Computed values

Formula  Symmetry  System  Theory  Result
GaSc4N3  P63/mmc  point defect S_N (site 1 of 2), 16.7% S  r2SCAN  DOS within ~0.4 eV of EF 0.289 states/eV per atom
SnGe3  Cm  point defect Bi_Ge (site 10 of 12), 1 in 36  OFR2  DOS within ~0.4 eV of EF 0.127 states/eV per atom
Ag5CdY3Sr6  Cmmm  close pair  r2SCAN  DOS within ~0.4 eV of EF 0.874 states/eV per atom
Al3AgSc3Ge2  P31m  point defect Al_Sc^{0}, 27-atom cell  LDA  DOS within ~0.4 eV of EF 0.497 states/eV per atom
InCu2O4  I41/a  point defect He_i^{0}, 28-atom cell  r2SCAN  DOS within ~0.4 eV of EF 0.204 states/eV per atom; spin polarisation near the Fermi level 50.32 %; largest on-site spin moment 0.563 μB
PbTa2K3O9  P-3m1  point defect Y_K (site 1 of 2), 1 in 6  r2SCAN+SOC  DOS within ~0.4 eV of EF 0.000 states/eV per atom
Ag2ZrHf  P4mm  point defect Nb_Zr, 25% Nb  HSE06  DOS within ~0.4 eV of EF 0.423 states/eV per atom
trilayer nickelate La438  -  point defect Fe_Ni (site 1 of 2), 1 in 6  r2SCAN  DOS within ~0.4 eV of EF 0.100 states/eV per atom; spin polarisation near the Fermi level 12.93 %; total magnetization of the cell 7.981 μB; largest on-site spin moment 3.335 μB
1T-titanium ditelluride  -  -  r2SCAN  DOS within ~0.4 eV of EF 0.456 states/eV per atom
VMoNb2S8  P-6m2  point defect Sb_S (site 1 of 4), 12.5% Sb  LDA (VWN)  DOS within ~0.4 eV of EF 0.476 states/eV per atom; spin polarisation near the Fermi level -3.15 %; total magnetization of the cell 0.522 μB; largest on-site spin moment 0.448 μB
hcp palladium  -  -  r2SCAN  DOS within ~0.4 eV of EF 1.859 states/eV per atom
NbTaTi2C4  Pmmm  point defect Ta_Ti^{0}, 32-atom cell  PBEsol  DOS within ~0.4 eV of EF 0.281 states/eV per atom
Pt2VSe4Te2  C2/m  -  rVV10  DOS within ~0.4 eV of EF 0.551 states/eV per atom; spin polarisation near the Fermi level 49.30 %; largest on-site spin moment 1.559 μB
Au4Hf3  I4/mmm  -  r2SCAN+SOC  DOS within ~0.4 eV of EF 0.388 states/eV per atom
PdMg2H4  I4/mmm  -  r2SCAN  DOS within ~0.4 eV of EF 0.095 states/eV per atom
Rh3W  P63/mmc  vanadium replacing tungsten, 1 in 6  r2SCAN  DOS within ~0.4 eV of EF 0.687 states/eV per atom